Computed values

We ran SevenNet-l3i5 (machine-learned potential) on rutile tin dioxide ((001) biaxial strain, ε = +2%) and found that its energy relative to the unstrained cell is 7.854 meV/atom and its mean in-plane stress, positive in tension is 4.829 GPa.
We ran DFT (PBEsol) on zinc silicon nitride (ZnSiN₂) (P3m1, trigonal) (uniaxial strain ε = +2% along [0001]) and found that its energy relative to the unstrained cell is 4.518 meV/atom and its uniaxial stress, positive in tension is 7.009 GPa.
We ran MACE-MPA-0+D3(BJ) (machine-learned potential) on silica (SiO₂) (C2, monoclinic) (uniaxial strain ε = -2% along [010]) and found that its energy relative to the unstrained cell is 1.423 meV/atom and its uniaxial stress, positive in tension is -1.295 GPa.
We ran PET-OMat-S+D3(BJ) (machine-learned potential) on Sn₂SiGeO₈ (Pmmm, orthorhombic) ((001) biaxial strain, ε = -0.5%) and found that its energy relative to the unstrained cell is 0.955 meV/atom and its mean in-plane stress, positive in tension is -2.909 GPa.
When anatase-type zirconia ((110) biaxial strain, ε = -2%) is calculated with PET-MAD-S 1.6+D3(BJ) (machine-learned potential), the energy relative to the unstrained cell is 5.470 meV/atom and the mean in-plane stress, positive in tension is -3.030 GPa.
When SnHgSeTe (Pmm2, orthorhombic) (uniaxial strain ε = +4.5% along [010]) is calculated with DFT (PBEsol) (remark: doubtful), the energy relative to the unstrained cell is 13.04 meV/atom.
When sodium carbonate (Na₂CO₃) (C2/m, monoclinic) ((001) biaxial strain, ε = +1.5%) is calculated with PET-OMAD-S (machine-learned potential), the energy relative to the unstrained cell is 1.785 meV/atom and the mean in-plane stress, positive in tension is 1.635 GPa.
When TaTiRu₂ (P4/mmm, tetragonal) ((100) biaxial strain, ε = +1.5%) is calculated with MACE-MPA-0 (machine-learned potential), the energy relative to the unstrained cell is 6.492 meV/atom and the mean in-plane stress, positive in tension is 4.733 GPa.